{"compound": "Ga4Ge3Se4Si", "space_group": "R-3m", "method": "r²SCAN+D4 with independent particles and HSE06's gap, at long wavelengths", "Δn(ω→0) in the IPA": 0.040, "n(0) (IPA)": 2.96}
{"compound": "Ge2SSe", "space_group": "P2_1/m", "method": "r²SCAN+D4 with independent particles and HSE06's gap, at long wavelengths", "Δn(ω→0) in the IPA": 0.064, "n(0) (IPA)": 3.33}
{"compound": "YZr3Pt4Sn3Sb", "space_group": "P-43m", "method": "r²SCAN with independent particles and HSE06's gap, at long wavelengths", "Δn(ω→0) in the IPA": 0.000, "n(0) (IPA)": 3.89}
{"compound": "I2Mg3Te2", "space_group": "P-3m1", "method": "r²SCAN+rVV10 with independent particles and HSE06's gap, at long wavelengths", "Δn(ω→0) in the IPA": 0.035, "n(0) (IPA)": 2.43}
{"compound": "Sn3Te5Zn2", "space_group": "R3m", "method": "r²SCAN with independent particles and HSE06's gap, at long wavelengths", "Δn(ω→0) in the IPA": 0.177, "n(0) (IPA)": 4.21}
{"compound": "GaSiTe", "space_group": "R-3m", "method": "an independent-particle absorption spectrum (r²SCAN+rVV10, shifted to HSE06's gap)", "Δn(ω→0) in the IPA": 0.093, "polarization anisotropy of the absorption onset [eV]": 0.45, "n(0) (IPA)": 3.09, "electronic contribution to the relative permittivity at the independent-particle level": 9.56, "theoretical maximum solar cell efficiency for a film 50 nm thick [%]": 3.0, "calculated offset of the absorption edge above Eg [eV]": 1.27}
{"compound": "Ga2Te4Zn3", "space_group": "Pmm2", "method": "r²SCAN+rVV10 with independent particles and HSE06's gap, at long wavelengths", "Δn(ω→0) in the IPA": 0.087, "n(0) (IPA)": 3.09}
{"compound": "Hg2MoO4 (mercurous molybdate)", "space_group": "P2_1/c", "method": "r²SCAN with independent particles and HSE06's gap, at long wavelengths", "Δn(ω→0) in the IPA": 0.221, "n(0) (IPA)": 2.12}